Simulation summary

[DFT-r2SCAN] MgLa₂Rh₃Ge₄ in P4̄m2, neutral rhodium-on-germanium antisite defect (Rh_Ge) (site 1 of 3), 30-atom supercell, elemental reference states: ΔEf = 1.28 eV
[rVV10] ordered In₀.₆₂₅Ga₀.₃₇₅Se₀.₆₂₅S₀.₃₇₅ in P3m1, nitrogen substitutional on sulfur (N_S) (site 1 of 3), 1/9 substitution: substitution energy = 2.77 eV
[DFT-PBEsol] Ti₃C₂O in C2/m, vanadium substitutional on titanium (site 1 of 2), 1/18 substitution: substitution energy = 1.14 eV
[DFT-PBEsol] ordered Ta₀.₁Nb₀.₉ in P4/mmm, (110) surface, 6.9 Å thick film: surface energy γ = 2.37 J/m²
[DFT-PBEsol] SrPd₂InSi in P4/nmm, calcium substitutional on strontium (Ca_Sr), x_Ca = 25%: mean density of states in a window of roughly ±0.4 eV centred on EF = 0.523 states/eV per atom
[DFT-r2SCAN] HgTl in Pm3̄m, (110) surface, 5.3 Å thick film: mean density of states in a window of roughly ±0.2 eV centred on EF = 0.573 states/eV per atom
[DFT-HSE06] GaAl₂PAs₂ in Immm (remark: doubtful: it includes the strain energy of another functional's geometry): E_f = -0.21 eV/atom
[DFT-PBEsol] Mn4PSbAs2 in Cm: volume = 13.9 A^3/atom